At the PBEsol level, CsVS3 in C2221 shows a V/N of 25 Å3/atom.